DFT results

According to HSE06, a C atom (bonded to 3 Si at 1.85 to 1.86 Å; 2.2 Å from the defect's centre; 2.2 Å into the 4H-SiC from the interface) at a Si vacancy with added 2 H (charge 0; 2.1 Å into the 4H-SiC from the interface) in a stack of SiO2 on (11-20) 4H-SiC (remark: one small model of the interface) has a q_IAO(C) in the ground state of -0.87 e.